First-principles data

Within MACE-MPA-0 (machine-learned potential), indium on the gallium site (6-fold site) in inverse spinel magnesium gallium oxide in Imma, No. 74 (1-in-8 replacement) is found to have a substitutional energy of 1.19 eV.
Within LDA, arsenic on the silicon site (site 9 of 9) in rhombohedral GeSi9 in R3m, No. 160 (1-in-36 replacement) is found to have a substitutional energy of 0.31 eV.
Br substituting for Te in Mg2TeSe in P-4m2 (1 in 8) was studied in PET-OMat-S+D3(BJ) (machine-learned potential), where its substitutional energy equals -0.22 eV.
Phosphorus on the germanium site in tetragonal SnSiGe2 in P-4m2, No. 115 (1-in-16 replacement) was studied in r2SCAN+SOC (remark: doubtful: it includes the strain energy of another functional's geometry), where its substitutional energy equals 0.44 eV.
Germanium on the nitrogen site in indium(III) nitride (1-in-18 replacement) was studied in PBE+D3 (remark: doubtful: it includes the strain energy of another functional's geometry), where its substitutional energy equals 2.78 eV.
Ca substituting for Sc (site 2 of 2) in ScAl3N4 in Cm (1 in 4) was studied in PBE, where its substitutional energy equals 3.89 eV.
Gold on the ruthenium site in cubic RuGe in Pm-3m, No. 221 (1-in-16 replacement) was studied in r2SCAN (remark: doubtful), where its substitutional energy equals 2.36 eV.
Within RPBE, boron on the silicon site in tetragonal Sn2Ge5Si in I-4, No. 82 (1-in-4 replacement) (remark: doubtful: it includes the strain energy of another functional's geometry) is found to have a substitutional energy of 1.06 eV.
Within RPBE, copper on the cadmium site in cadmium(II) telluride (1-in-16 replacement) (remark: doubtful: it includes the strain energy of another functional's geometry) is found to have a substitutional energy of 1.60 eV.
Silicon on the antimony site in rhombohedral GST-124 in R-3m, No. 166 (1-in-8 replacement) was studied in PBEsol, where its substitutional energy equals 0.31 eV.
Within LDA, carbon on the nitrogen site in titanium mononitride (1-in-16 replacement) (remark: doubtful: it includes the strain energy of another functional's geometry) is found to have a substitutional energy of 2.37 eV.
Within vdW-DF-cx, Zr substituting for Hf (site 4 of 5) in Hf5S6Se4 in P3m1 (1 in 15) is found to have a substitutional energy of 0.00 eV.
Within PBEsol, iron on the zinc site (site 1 of 2) in trigonal MgZnO2 in P3m1, No. 156 (1-in-8 replacement) is found to have a substitutional energy of 1.57 eV.
Within PBE+D3(BJ), iodine on the selenium site (site 2 of 7) in trigonal W4Se7Te in P3m1, No. 156 (1-in-28 replacement) is found to have a substitutional energy of 1.76 eV.
Within PET-MAD-S 1.6 (machine-learned potential), vanadium on the titanium site (site 2 of 2) in monoclinic HfTi2TaSi8 in Pm, No. 6 (1-in-4 replacement) is found to have a substitutional energy of 0.91 eV.
Within PBE, Cd substituting for In (next to 4 P) in In2Ga2P3As in R3m (1 in 8) (remark: doubtful: it includes the strain energy of another functional's geometry) is found to have a substitutional energy of 0.73 eV.
P substituting for S in a sheet of ZrSSe (1 in 12) was studied in r2SCAN (remark: doubtful), where its substitutional energy equals 2.66 eV.
Sn substituting for In in InGa3Se4 in P3m1 (1 in 4) was studied in rVV10, where its substitutional energy equals 0.90 eV.
Within PBE, Ag substituting for Pd in PtPdSi in F-43m (1 in 8) (remark: doubtful) is found to have a substitutional energy of 1.51 eV.
Within LDA, tellurium on the selenium site (next to 3 In) in rhombohedral In3GaSe2S2 in R3m, No. 160 (1-in-8 replacement) (remark: doubtful: it includes the strain energy of another functional's geometry) is found to have a substitutional energy of 0.66 eV.
Within r2SCAN, Hg substituting for Ir in A15 Ti3Ir in Pm-3n (1 in 8) (remark: doubtful: it includes the strain energy of another functional's geometry) is found to have a substitutional energy of 1.77 eV.
Within PET-OMAD-S (machine-learned potential), silver on the copper site in tetragonal BaLaCuBO5 in P4bm, No. 100 (1-in-4 replacement) is found to have a substitutional energy of 1.08 eV.
Within PBEsol, silver on the cadmium site in trigonal CdZnO2 in P3m1, No. 156 (1-in-9 replacement) is found to have a substitutional energy of 2.67 eV.
Si substituting for P (next to 3 Al and 1 Ga) in Ga2AlP3 in P63mc (1 in 18) was studied in r2SCAN (remark: doubtful: it includes the strain energy of another functional's geometry), where its substitutional energy equals 2.71 eV.